Relaxed structures from a DFT study of these cases:
- a 2-atom Sb cluster on bare TiC(100)
- a single Sb adatom on bare TiC(100)
- a 3-atom Sb cluster on bare TiC(100)
- a 4-atom Sb cluster on bare TiC(100)
- a 5-atom Sb cluster on bare TiC(100)
- a 6-atom Sb cluster on bare TiC(100)

They can include metastable forms and reference structures, such as a clean host or a free molecule. Learned potentials proposed many of the starting structures, and made any amorphous part.

A slab (C52Sb3Ti52), relaxed in r2SCAN+rVV10 with the first 52 atoms held:
107
Lattice="11.0156 0 0 0 11.0156 0 0 0 25" pbc="T T F"
C 0 0 2
Ti 2.118 0.424 2
C 4.237 0.847 2
Ti 6.355 1.271 2
C 8.474 1.695 2
Ti 10.592 2.118 2
C 1.695 2.542 2
Ti 3.813 2.966 2
C 5.932 3.389 2
Ti 8.05 3.813 2
C 10.168 4.237 2
Ti 1.271 4.66 2
C 3.389 5.084 2
Ti 5.508 5.508 2
C 7.626 5.932 2
Ti 9.745 6.355 2
C 0.847 6.779 2
Ti 2.966 7.202 2
C 5.084 7.626 2
Ti 7.202 8.05 2
C 9.321 8.474 2
Ti 0.424 8.897 2
C 2.542 9.321 2
Ti 4.66 9.745 2
C 6.779 10.168 2
Ti 8.897 10.592 2
Ti 0 0 4.16
C 2.118 0.424 4.16
Ti 4.237 0.847 4.16
C 6.355 1.271 4.16
Ti 8.474 1.695 4.16
C 10.592 2.118 4.16
Ti 1.695 2.542 4.16
C 3.813 2.966 4.16
Ti 5.932 3.389 4.16
C 8.05 3.813 4.16
Ti 10.168 4.237 4.16
C 1.271 4.66 4.16
Ti 3.389 5.084 4.16
C 5.508 5.508 4.16
Ti 7.626 5.932 4.16
C 9.745 6.355 4.16
Ti 0.847 6.779 4.16
C 2.966 7.202 4.16
Ti 5.084 7.626 4.16
C 7.202 8.05 4.16
Ti 9.321 8.474 4.16
C 0.424 8.897 4.16
Ti 2.542 9.321 4.16
C 4.66 9.745 4.16
Ti 6.779 10.168 4.16
C 8.897 10.592 4.16
C 0.001 0.003 6.312
Ti 2.118 0.429 6.292
C 4.237 0.851 6.316
Ti 6.355 1.276 6.293
C 8.473 1.697 6.314
Ti 10.592 2.118 6.291
C 1.695 2.539 6.314
Ti 3.814 2.961 6.293
C 5.932 3.386 6.316
Ti 8.05 3.808 6.292
C 10.168 4.234 6.312
Ti 1.272 4.656 6.295
C 3.39 5.085 6.329
Ti 5.507 5.508 6.306
C 7.626 5.933 6.329
Ti 9.738 6.351 6.291
C 0.85 6.778 6.322
Ti 2.971 7.203 6.314
C 5.084 7.626 6.346
Ti 7.197 8.05 6.314
C 9.318 8.475 6.322
Ti 0.43 8.902 6.291
C 2.542 9.32 6.329
Ti 4.662 9.745 6.307
C 6.778 10.168 6.329
Ti 8.896 10.597 6.295
Ti 11.013 0.01 8.389
Ti 4.237 0.849 8.397
Ti 8.478 1.698 8.396
Ti 1.69 2.539 8.396
Ti 5.931 3.388 8.397
Ti 10.171 4.227 8.389
Ti 3.393 5.04 8.412
Ti 7.636 5.888 8.413
Ti 0.803 6.762 8.385
Ti 9.365 8.49 8.385
Ti 2.533 9.364 8.413
Ti 6.776 10.213 8.412
C 2.115 0.427 8.494
C 6.357 1.274 8.497
C 10.592 2.118 8.494
C 3.811 2.963 8.497
C 8.053 3.81 8.494
C 1.261 4.64 8.484
C 5.514 5.481 8.494
C 9.76 6.343 8.483
C 2.973 7.203 8.496
Ti 5.084 7.626 8.46
C 7.195 8.05 8.496
C 0.408 8.91 8.483
C 4.654 9.772 8.494
C 8.907 10.613 8.484
Sb 2.752 7.171 10.657
Sb 7.416 8.082 10.657
Sb 5.084 7.625 11.988

A slab (C52Sb3Ti52), relaxed in RPBE with the first 52 atoms held:
107
Lattice="11.0156 0 0 0 11.0156 0 0 0 25" pbc="T T F"
C 0 0 2
Ti 2.118 0.424 2
C 4.237 0.847 2
Ti 6.355 1.271 2
C 8.474 1.695 2
Ti 10.592 2.118 2
C 1.695 2.542 2
Ti 3.813 2.966 2
C 5.932 3.389 2
Ti 8.05 3.813 2
C 10.168 4.237 2
Ti 1.271 4.66 2
C 3.389 5.084 2
Ti 5.508 5.508 2
C 7.626 5.932 2
Ti 9.745 6.355 2
C 0.847 6.779 2
Ti 2.966 7.202 2
C 5.084 7.626 2
Ti 7.202 8.05 2
C 9.321 8.474 2
Ti 0.424 8.897 2
C 2.542 9.321 2
Ti 4.66 9.745 2
C 6.779 10.168 2
Ti 8.897 10.592 2
Ti 0 0 4.16
C 2.118 0.424 4.16
Ti 4.237 0.847 4.16
C 6.355 1.271 4.16
Ti 8.474 1.695 4.16
C 10.592 2.118 4.16
Ti 1.695 2.542 4.16
C 3.813 2.966 4.16
Ti 5.932 3.389 4.16
C 8.05 3.813 4.16
Ti 10.168 4.237 4.16
C 1.271 4.66 4.16
Ti 3.389 5.084 4.16
C 5.508 5.508 4.16
Ti 7.626 5.932 4.16
C 9.745 6.355 4.16
Ti 0.847 6.779 4.16
C 2.966 7.202 4.16
Ti 5.084 7.626 4.16
C 7.202 8.05 4.16
Ti 9.321 8.474 4.16
C 0.424 8.897 4.16
Ti 2.542 9.321 4.16
C 4.66 9.745 4.16
Ti 6.779 10.168 4.16
C 8.897 10.592 4.16
Ti 2.126 0.423 6.322
C 4.242 0.849 6.341
Ti 6.351 1.274 6.319
Ti 3.818 2.969 6.315
C 5.926 3.391 6.338
Ti 8.043 3.819 6.313
Ti 1.276 4.655 6.32
C 3.387 5.084 6.341
Ti 5.504 5.508 6.313
C 7.62 5.931 6.336
Ti 9.741 6.353 6.313
Ti 2.967 7.2 6.32
C 5.083 7.626 6.342
Ti 7.196 8.046 6.319
Ti 4.659 9.742 6.314
Ti 8.899 10.594 6.335
C 0.001 -0.001 6.375
C 8.475 1.692 6.368
Ti 10.595 2.118 6.352
C 1.696 2.543 6.356
C 10.165 4.236 6.352
C 0.848 6.778 6.354
C 9.32 8.475 6.37
Ti 0.426 8.897 6.354
C 2.547 9.322 6.357
C 6.784 10.169 6.362
Ti 4.247 0.854 8.439
Ti 5.921 3.402 8.443
Ti 3.394 5.088 8.444
Ti 7.607 5.926 8.436
Ti 5.081 7.616 8.447
Ti 0.067 0.012 8.51
C 2.165 0.435 8.547
Ti 8.423 1.744 8.468
C 10.596 2.131 8.531
Ti 1.744 2.546 8.467
Ti 10.146 4.273 8.45
C 9.722 6.327 8.547
Ti 0.854 6.733 8.452
Ti 9.292 8.413 8.471
C 0.433 8.884 8.532
Ti 2.588 9.328 8.468
Ti 6.741 10.16 8.451
C 6.342 1.287 8.568
C 3.815 2.972 8.565
C 8.015 3.828 8.551
C 1.278 4.678 8.566
C 5.5 5.508 8.566
C 2.984 7.193 8.574
C 7.19 8.031 8.572
C 4.669 9.746 8.565
C 8.89 10.589 8.616
Sb 10.591 2.191 10.707
Sb 0.46 8.828 10.709
Sb 9.042 10.615 10.795

A slab (C52Sb3Ti52), relaxed in PBEsol with the first 52 atoms held:
107
Lattice="11.0156 0 0 0 11.0156 0 0 0 25" pbc="T T F"
C 0 0 2
Ti 2.118 0.424 2
C 4.237 0.847 2
Ti 6.355 1.271 2
C 8.474 1.695 2
Ti 10.592 2.118 2
C 1.695 2.542 2
Ti 3.813 2.966 2
C 5.932 3.389 2
Ti 8.05 3.813 2
C 10.168 4.237 2
Ti 1.271 4.66 2
C 3.389 5.084 2
Ti 5.508 5.508 2
C 7.626 5.932 2
Ti 9.745 6.355 2
C 0.847 6.779 2
Ti 2.966 7.202 2
C 5.084 7.626 2
Ti 7.202 8.05 2
C 9.321 8.474 2
Ti 0.424 8.897 2
C 2.542 9.321 2
Ti 4.66 9.745 2
C 6.779 10.168 2
Ti 8.897 10.592 2
Ti 0 0 4.16
C 2.118 0.424 4.16
Ti 4.237 0.847 4.16
C 6.355 1.271 4.16
Ti 8.474 1.695 4.16
C 10.592 2.118 4.16
Ti 1.695 2.542 4.16
C 3.813 2.966 4.16
Ti 5.932 3.389 4.16
C 8.05 3.813 4.16
Ti 10.168 4.237 4.16
C 1.271 4.66 4.16
Ti 3.389 5.084 4.16
C 5.508 5.508 4.16
Ti 7.626 5.932 4.16
C 9.745 6.355 4.16
Ti 0.847 6.779 4.16
C 2.966 7.202 4.16
Ti 5.084 7.626 4.16
C 7.202 8.05 4.16
Ti 9.321 8.474 4.16
C 0.424 8.897 4.16
Ti 2.542 9.321 4.16
C 4.66 9.745 4.16
Ti 6.779 10.168 4.16
C 8.897 10.592 4.16
C 0.003 0 6.314
Ti 2.128 0.423 6.272
C 4.242 0.849 6.291
Ti 6.349 1.275 6.272
C 8.473 1.693 6.311
Ti 10.595 2.119 6.297
C 1.697 2.543 6.303
Ti 3.819 2.969 6.269
C 5.926 3.391 6.288
Ti 8.042 3.821 6.266
C 10.165 4.237 6.3
Ti 1.277 4.655 6.273
C 3.387 5.084 6.29
Ti 5.504 5.508 6.268
C 7.62 5.931 6.286
Ti 9.74 6.352 6.267
C 0.848 6.777 6.301
Ti 2.968 7.199 6.273
C 5.083 7.626 6.291
Ti 7.195 8.046 6.272
C 9.319 8.473 6.312
Ti 0.427 8.897 6.298
C 2.547 9.322 6.304
Ti 4.659 9.741 6.268
C 6.783 10.169 6.309
Ti 8.897 10.594 6.286
Ti 4.246 0.853 8.347
Ti 7.609 5.926 8.344
Ti 0.065 0.012 8.398
C 2.164 0.436 8.443
Ti 8.425 1.743 8.367
C 10.595 2.13 8.408
Ti 1.742 2.545 8.369
Ti 5.922 3.401 8.35
C 8.016 3.827 8.448
Ti 10.147 4.271 8.355
Ti 3.394 5.087 8.351
C 9.723 6.327 8.444
Ti 0.853 6.735 8.357
Ti 5.081 7.617 8.353
Ti 9.293 8.414 8.37
C 0.431 8.885 8.408
Ti 2.586 9.329 8.37
Ti 6.742 10.161 8.356
C 6.343 1.286 8.462
C 3.814 2.973 8.458
C 1.277 4.678 8.461
C 5.5 5.508 8.459
C 2.984 7.194 8.469
C 7.191 8.032 8.466
C 4.669 9.745 8.456
C 8.892 10.589 8.48
Sb 10.589 2.164 10.542
Sb 0.447 8.85 10.542
Sb 9.049 10.616 10.62

A slab (C52Sb3Ti52), relaxed in RPBE with the first 52 atoms held:
107
Lattice="11.0156 0 0 0 11.0156 0 0 0 25" pbc="T T F"
C 0 0 2
Ti 2.118 0.424 2
C 4.237 0.847 2
Ti 6.355 1.271 2
C 8.474 1.695 2
Ti 10.592 2.118 2
C 1.695 2.542 2
Ti 3.813 2.966 2
C 5.932 3.389 2
Ti 8.05 3.813 2
C 10.168 4.237 2
Ti 1.271 4.66 2
C 3.389 5.084 2
Ti 5.508 5.508 2
C 7.626 5.932 2
Ti 9.745 6.355 2
C 0.847 6.779 2
Ti 2.966 7.202 2
C 5.084 7.626 2
Ti 7.202 8.05 2
C 9.321 8.474 2
Ti 0.424 8.897 2
C 2.542 9.321 2
Ti 4.66 9.745 2
C 6.779 10.168 2
Ti 8.897 10.592 2
Ti 0 0 4.16
C 2.118 0.424 4.16
Ti 4.237 0.847 4.16
C 6.355 1.271 4.16
Ti 8.474 1.695 4.16
C 10.592 2.118 4.16
Ti 1.695 2.542 4.16
C 3.813 2.966 4.16
Ti 5.932 3.389 4.16
C 8.05 3.813 4.16
Ti 10.168 4.237 4.16
C 1.271 4.66 4.16
Ti 3.389 5.084 4.16
C 5.508 5.508 4.16
Ti 7.626 5.932 4.16
C 9.745 6.355 4.16
Ti 0.847 6.779 4.16
C 2.966 7.202 4.16
Ti 5.084 7.626 4.16
C 7.202 8.05 4.16
Ti 9.321 8.474 4.16
C 0.424 8.897 4.16
Ti 2.542 9.321 4.16
C 4.66 9.745 4.16
Ti 6.779 10.168 4.16
C 8.897 10.592 4.16
C 0.001 0.003 6.34
Ti 2.118 0.428 6.318
C 4.237 0.851 6.344
Ti 6.355 1.275 6.318
C 8.473 1.697 6.343
Ti 10.592 2.118 6.315
C 1.695 2.539 6.343
Ti 3.814 2.962 6.318
C 5.932 3.386 6.344
Ti 8.05 3.808 6.318
C 10.168 4.234 6.34
Ti 1.271 4.656 6.32
Ti 5.506 5.508 6.334
Ti 9.739 6.351 6.316
Ti 2.972 7.203 6.344
Ti 7.196 8.049 6.344
Ti 0.429 8.902 6.316
Ti 4.662 9.744 6.334
Ti 8.897 10.596 6.32
C 3.39 5.085 6.359
C 7.625 5.933 6.36
C 0.851 6.778 6.351
C 5.084 7.626 6.379
C 9.318 8.475 6.351
C 2.543 9.32 6.36
C 6.778 10.168 6.359
Ti 11.014 0.01 8.44
Ti 4.237 0.85 8.448
Ti 8.478 1.698 8.447
Ti 1.69 2.539 8.447
Ti 5.931 3.387 8.448
Ti 10.17 4.227 8.44
Ti 0.805 6.764 8.436
Ti 9.363 8.489 8.436
Ti 3.391 5.042 8.467
Ti 7.635 5.891 8.468
Ti 5.084 7.626 8.523
Ti 2.533 9.361 8.468
Ti 6.777 10.21 8.467
C 2.115 0.428 8.566
C 6.357 1.275 8.569
C 10.592 2.118 8.567
C 3.811 2.962 8.569
C 8.053 3.809 8.566
C 1.26 4.639 8.555
C 5.514 5.479 8.567
C 9.759 6.342 8.554
C 2.971 7.202 8.576
C 7.197 8.05 8.576
C 0.409 8.911 8.554
C 4.654 9.773 8.567
C 8.908 10.613 8.555
Sb 2.737 7.169 10.779
Sb 7.431 8.085 10.779
Sb 5.084 7.625 12.169

A slab (C52Sb3Ti52), relaxed in PBEsol with the first 52 atoms held:
107
Lattice="11.0156 0 0 0 11.0156 0 0 0 25" pbc="T T F"
C 0 0 2
Ti 2.118 0.424 2
C 4.237 0.847 2
Ti 6.355 1.271 2
C 8.474 1.695 2
Ti 10.592 2.118 2
C 1.695 2.542 2
Ti 3.813 2.966 2
C 5.932 3.389 2
Ti 8.05 3.813 2
C 10.168 4.237 2
Ti 1.271 4.66 2
C 3.389 5.084 2
Ti 5.508 5.508 2
C 7.626 5.932 2
Ti 9.745 6.355 2
C 0.847 6.779 2
Ti 2.966 7.202 2
C 5.084 7.626 2
Ti 7.202 8.05 2
C 9.321 8.474 2
Ti 0.424 8.897 2
C 2.542 9.321 2
Ti 4.66 9.745 2
C 6.779 10.168 2
Ti 8.897 10.592 2
Ti 0 0 4.16
C 2.118 0.424 4.16
Ti 4.237 0.847 4.16
C 6.355 1.271 4.16
Ti 8.474 1.695 4.16
C 10.592 2.118 4.16
Ti 1.695 2.542 4.16
C 3.813 2.966 4.16
Ti 5.932 3.389 4.16
C 8.05 3.813 4.16
Ti 10.168 4.237 4.16
C 1.271 4.66 4.16
Ti 3.389 5.084 4.16
C 5.508 5.508 4.16
Ti 7.626 5.932 4.16
C 9.745 6.355 4.16
Ti 0.847 6.779 4.16
C 2.966 7.202 4.16
Ti 5.084 7.626 4.16
C 7.202 8.05 4.16
Ti 9.321 8.474 4.16
C 0.424 8.897 4.16
Ti 2.542 9.321 4.16
C 4.66 9.745 4.16
Ti 6.779 10.168 4.16
C 8.897 10.592 4.16
C 0 0.003 6.288
Ti 2.118 0.429 6.271
C 4.237 0.851 6.292
Ti 6.355 1.276 6.271
C 8.473 1.697 6.29
Ti 10.592 2.118 6.269
C 1.695 2.54 6.29
Ti 3.813 2.961 6.271
C 5.932 3.386 6.292
Ti 8.05 3.808 6.271
C 10.168 4.234 6.288
Ti 1.271 4.656 6.272
C 3.39 5.084 6.304
Ti 5.506 5.508 6.283
C 7.626 5.931 6.304
Ti 9.739 6.35 6.269
C 0.849 6.778 6.298
Ti 2.972 7.203 6.292
C 5.084 7.626 6.321
Ti 7.196 8.049 6.292
C 9.319 8.475 6.298
Ti 0.429 8.902 6.269
C 2.542 9.321 6.304
Ti 4.662 9.745 6.283
C 6.778 10.169 6.304
Ti 8.897 10.597 6.272
Ti 11.014 0.009 8.346
Ti 10.17 4.228 8.346
Ti 0.806 6.764 8.342
Ti 9.362 8.488 8.342
Ti 4.237 0.849 8.353
Ti 8.478 1.697 8.352
Ti 1.69 2.54 8.352
Ti 5.931 3.388 8.353
Ti 3.391 5.043 8.367
Ti 7.635 5.891 8.368
C 2.973 7.202 8.438
Ti 5.084 7.626 8.419
C 7.195 8.05 8.438
Ti 2.534 9.361 8.368
Ti 6.777 10.21 8.367
C 2.115 0.428 8.457
C 6.357 1.275 8.459
C 10.592 2.118 8.458
C 3.812 2.962 8.459
C 8.053 3.808 8.457
C 1.261 4.639 8.451
C 5.514 5.479 8.461
C 9.759 6.342 8.45
C 0.409 8.911 8.45
C 4.654 9.774 8.461
C 8.908 10.614 8.451
Sb 2.75 7.17 10.587
Sb 7.418 8.083 10.587
Sb 5.084 7.625 11.915

A slab (C52Sb4Ti52), relaxed in r2SCAN+rVV10 with the first 52 atoms held:
108
Lattice="11.0156 0 0 0 11.0156 0 0 0 25" pbc="T T F"
C 0 0 2
Ti 2.118 0.424 2
C 4.237 0.847 2
Ti 6.355 1.271 2
C 8.474 1.695 2
Ti 10.592 2.118 2
C 1.695 2.542 2
Ti 3.813 2.966 2
C 5.932 3.389 2
Ti 8.05 3.813 2
C 10.168 4.237 2
Ti 1.271 4.66 2
C 3.389 5.084 2
Ti 5.508 5.508 2
C 7.626 5.932 2
Ti 9.745 6.355 2
C 0.847 6.779 2
Ti 2.966 7.202 2
C 5.084 7.626 2
Ti 7.202 8.05 2
C 9.321 8.474 2
Ti 0.424 8.897 2
C 2.542 9.321 2
Ti 4.66 9.745 2
C 6.779 10.168 2
Ti 8.897 10.592 2
Ti 0 0 4.16
C 2.118 0.424 4.16
Ti 4.237 0.847 4.16
C 6.355 1.271 4.16
Ti 8.474 1.695 4.16
C 10.592 2.118 4.16
Ti 1.695 2.542 4.16
C 3.813 2.966 4.16
Ti 5.932 3.389 4.16
C 8.05 3.813 4.16
Ti 10.168 4.237 4.16
C 1.271 4.66 4.16
Ti 3.389 5.084 4.16
C 5.508 5.508 4.16
Ti 7.626 5.932 4.16
C 9.745 6.355 4.16
Ti 0.847 6.779 4.16
C 2.966 7.202 4.16
Ti 5.084 7.626 4.16
C 7.202 8.05 4.16
Ti 9.321 8.474 4.16
C 0.424 8.897 4.16
Ti 2.542 9.321 4.16
C 4.66 9.745 4.16
Ti 6.779 10.168 4.16
C 8.897 10.592 4.16
C 0.002 0.001 6.324
Ti 2.12 0.425 6.286
C 4.237 0.847 6.31
Ti 6.354 1.27 6.286
C 8.472 1.694 6.324
Ti 10.593 2.118 6.285
C 1.693 2.54 6.312
Ti 3.812 2.96 6.286
C 5.93 3.389 6.331
Ti 8.045 3.812 6.31
C 10.168 4.234 6.325
Ti 1.272 4.655 6.286
C 3.388 5.083 6.346
Ti 5.511 5.504 6.318
C 7.625 5.93 6.331
Ti 9.745 6.355 6.289
C 0.849 6.781 6.331
Ti 2.962 7.206 6.318
C 5.086 7.628 6.346
Ti 7.202 8.055 6.286
C 9.321 8.476 6.325
Ti 0.429 8.899 6.31
C 2.544 9.321 6.331
Ti 4.662 9.751 6.286
C 6.78 10.17 6.312
Ti 8.896 10.592 6.285
Ti 11.014 0.042 8.396
Ti 4.237 0.847 8.385
Ti 8.475 1.653 8.396
Ti 1.692 2.528 8.385
Ti 5.904 3.332 8.423
Ti 10.199 4.234 8.394
Ti 3.353 5.026 8.417
Ti 7.663 5.97 8.416
Ti 0.81 6.74 8.416
Ti 5.121 7.684 8.417
Ti 9.291 8.477 8.394
Ti 2.57 9.378 8.423
Ti 6.781 10.183 8.385
C 2.133 0.445 8.487
C 6.34 1.249 8.487
C 10.599 2.106 8.487
C 3.797 2.942 8.492
C 8.055 3.802 8.459
C 1.254 4.635 8.49
C 5.509 5.506 8.495
C 9.745 6.355 8.477
C 2.965 7.204 8.495
C 7.219 8.076 8.49
C 0.418 8.908 8.459
C 4.677 9.769 8.491
C 8.89 10.604 8.487
Sb 8.029 3.819 10.6
Sb 5.611 5.428 10.64
Sb 2.863 7.282 10.64
Sb 0.444 8.891 10.6

A slab (C52Sb4Ti52), relaxed in r2SCAN+rVV10 with the first 52 atoms held:
108
Lattice="11.0156 0 0 0 11.0156 0 0 0 25" pbc="T T F"
C 0 0 2
Ti 2.118 0.424 2
C 4.237 0.847 2
Ti 6.355 1.271 2
C 8.474 1.695 2
Ti 10.592 2.118 2
C 1.695 2.542 2
Ti 3.813 2.966 2
C 5.932 3.389 2
Ti 8.05 3.813 2
C 10.168 4.237 2
Ti 1.271 4.66 2
C 3.389 5.084 2
Ti 5.508 5.508 2
C 7.626 5.932 2
Ti 9.745 6.355 2
C 0.847 6.779 2
Ti 2.966 7.202 2
C 5.084 7.626 2
Ti 7.202 8.05 2
C 9.321 8.474 2
Ti 0.424 8.897 2
C 2.542 9.321 2
Ti 4.66 9.745 2
C 6.779 10.168 2
Ti 8.897 10.592 2
Ti 0 0 4.16
C 2.118 0.424 4.16
Ti 4.237 0.847 4.16
C 6.355 1.271 4.16
Ti 8.474 1.695 4.16
C 10.592 2.118 4.16
Ti 1.695 2.542 4.16
C 3.813 2.966 4.16
Ti 5.932 3.389 4.16
C 8.05 3.813 4.16
Ti 10.168 4.237 4.16
C 1.271 4.66 4.16
Ti 3.389 5.084 4.16
C 5.508 5.508 4.16
Ti 7.626 5.932 4.16
C 9.745 6.355 4.16
Ti 0.847 6.779 4.16
C 2.966 7.202 4.16
Ti 5.084 7.626 4.16
C 7.202 8.05 4.16
Ti 9.321 8.474 4.16
C 0.424 8.897 4.16
Ti 2.542 9.321 4.16
C 4.66 9.745 4.16
Ti 6.779 10.168 4.16
C 8.897 10.592 4.16
Ti 2.128 0.428 6.286
C 4.237 0.848 6.311
Ti 6.351 1.274 6.291
C 8.474 1.693 6.322
Ti 10.595 2.12 6.281
C 1.7 2.544 6.31
Ti 3.816 2.967 6.285
C 5.93 3.391 6.312
Ti 8.044 3.82 6.287
C 10.171 4.237 6.324
Ti 1.278 4.657 6.288
C 3.392 5.083 6.311
Ti 5.501 5.506 6.284
C 7.625 5.931 6.315
Ti 9.735 6.35 6.327
Ti 2.97 7.2 6.291
C 5.082 7.626 6.312
Ti 7.198 8.048 6.298
Ti 0.424 8.897 6.313
C 2.542 9.32 6.324
Ti 4.662 9.746 6.279
C 6.782 10.17 6.331
Ti 8.898 10.589 6.308
C 11.014 11.01 6.334
C 0.843 6.785 6.352
C 9.324 8.475 6.372
Ti 0.045 0.061 8.396
Ti 4.24 0.86 8.387
Ti 8.454 1.747 8.381
Ti 1.716 2.55 8.385
Ti 5.921 3.386 8.389
Ti 10.199 4.195 8.386
Ti 3.398 5.077 8.39
Ti 7.552 5.921 8.407
Ti 0.897 6.737 8.422
Ti 5.078 7.624 8.386
Ti 2.6 9.33 8.381
Ti 6.729 10.169 8.394
C 2.14 0.452 8.488
C 6.339 1.281 8.492
C 10.614 2.136 8.488
C 3.819 2.969 8.494
C 8.037 3.791 8.491
C 1.292 4.655 8.483
C 5.494 5.503 8.486
C 9.747 6.337 8.53
C 2.979 7.193 8.495
C 7.167 8.052 8.494
Ti 9.265 8.45 8.474
C 4.663 9.748 8.489
C 8.886 10.59 8.549
C 0.434 8.892 8.597
Sb 9.228 5.895 10.626
Sb 0.814 9.396 10.703
Sb 9.118 10.895 10.674
Sb 9.532 8.339 11.988

A slab (C52Sb4Ti52), relaxed in RPBE with the first 52 atoms held:
108
Lattice="11.0156 0 0 0 11.0156 0 0 0 25" pbc="T T F"
C 0 0 2
Ti 2.118 0.424 2
C 4.237 0.847 2
Ti 6.355 1.271 2
C 8.474 1.695 2
Ti 10.592 2.118 2
C 1.695 2.542 2
Ti 3.813 2.966 2
C 5.932 3.389 2
Ti 8.05 3.813 2
C 10.168 4.237 2
Ti 1.271 4.66 2
C 3.389 5.084 2
Ti 5.508 5.508 2
C 7.626 5.932 2
Ti 9.745 6.355 2
C 0.847 6.779 2
Ti 2.966 7.202 2
C 5.084 7.626 2
Ti 7.202 8.05 2
C 9.321 8.474 2
Ti 0.424 8.897 2
C 2.542 9.321 2
Ti 4.66 9.745 2
C 6.779 10.168 2
Ti 8.897 10.592 2
Ti 0 0 4.16
C 2.118 0.424 4.16
Ti 4.237 0.847 4.16
C 6.355 1.271 4.16
Ti 8.474 1.695 4.16
C 10.592 2.118 4.16
Ti 1.695 2.542 4.16
C 3.813 2.966 4.16
Ti 5.932 3.389 4.16
C 8.05 3.813 4.16
Ti 10.168 4.237 4.16
C 1.271 4.66 4.16
Ti 3.389 5.084 4.16
C 5.508 5.508 4.16
Ti 7.626 5.932 4.16
C 9.745 6.355 4.16
Ti 0.847 6.779 4.16
C 2.966 7.202 4.16
Ti 5.084 7.626 4.16
C 7.202 8.05 4.16
Ti 9.321 8.474 4.16
C 0.424 8.897 4.16
Ti 2.542 9.321 4.16
C 4.66 9.745 4.16
Ti 6.779 10.168 4.16
C 8.897 10.592 4.16
Ti 2.12 0.425 6.312
C 4.237 0.847 6.336
Ti 6.353 1.27 6.312
Ti 10.593 2.118 6.311
C 1.694 2.54 6.338
Ti 3.812 2.96 6.314
Ti 8.045 3.812 6.338
Ti 1.272 4.656 6.313
Ti 5.511 5.505 6.346
Ti 9.745 6.355 6.316
Ti 2.962 7.206 6.346
Ti 7.202 8.054 6.313
Ti 0.429 8.899 6.338
Ti 4.662 9.75 6.314
C 6.78 10.17 6.338
Ti 8.896 10.592 6.311
C 0.002 0.001 6.352
C 8.472 1.694 6.351
C 5.931 3.39 6.362
C 10.168 4.235 6.353
C 3.388 5.083 6.374
C 7.624 5.929 6.362
C 0.849 6.781 6.362
C 5.086 7.627 6.374
C 9.321 8.476 6.353
C 2.543 9.321 6.362
Ti 11.014 0.041 8.447
Ti 4.237 0.847 8.436
Ti 8.475 1.654 8.447
Ti 1.691 2.529 8.435
Ti 10.197 4.234 8.446
Ti 9.292 8.476 8.446
Ti 6.782 10.182 8.435
Ti 5.904 3.334 8.481
C 8.056 3.802 8.531
Ti 3.354 5.028 8.473
Ti 7.661 5.968 8.474
Ti 0.813 6.742 8.474
Ti 5.12 7.682 8.473
C 0.418 8.909 8.531
Ti 2.569 9.376 8.481
C 2.133 0.446 8.558
C 6.341 1.248 8.558
C 10.599 2.107 8.558
C 3.796 2.941 8.563
C 1.255 4.635 8.561
C 5.509 5.505 8.569
C 9.745 6.355 8.55
C 2.964 7.205 8.569
C 7.218 8.076 8.561
C 4.677 9.77 8.563
C 8.89 10.603 8.558
Sb 8.046 3.804 10.706
Sb 5.606 5.428 10.747
Sb 2.868 7.282 10.747
Sb 0.428 8.906 10.706
